Crystal, Symmetry, Theory, Bulk modulus B [GPa]
CaPt2Ga2, P4/nmm, PET-MAD-S 1.6 (machine-learned potential), 94
Ti6Al2C, Fm-3m, SevenNet-l3i5 (machine-learned potential), 120
VTaGe, "Pnma, #62", PET-OMAD-S (machine-learned potential), 192
Mg3LuSc2N3O3, C2/m, r²SCAN, 181
CrMnRuSb, F-43m, PET-OMat-S (machine-learned potential), 126
VWZr2C4, "R3m, #160", PET-OMAD-S (machine-learned potential), 270
ordered YAgSTe0.5Se0.5, "P1, #1", PBEsol, 62
ordered Al0.5In0.5N, "P4/mmm, #123", SevenNet-0 (machine-learned potential), 239
Ir5Nb3, "Amm2, #38", r²SCAN, 293
Al2Sc4As5Se, "P1, #1", r²SCAN, 77
Au5YLa4, "P4/mmm, #123", PBEsol, 79
La2CaTe3, "P-3m1, #164", PET-OMAD-S (machine-learned potential), 48
PbCdKCsO4, "P2/m, #10", MACE-MPA-0 (machine-learned potential), 68
ordered Li2TlI0.5Cl2.5, "I-42m, #121", PBEsol, 23
MnV10, "C2/m, #12", PBEsol, 207
ordered YPt2In0.5Ga0.5, "P-3m1, #164", PBEsol, 142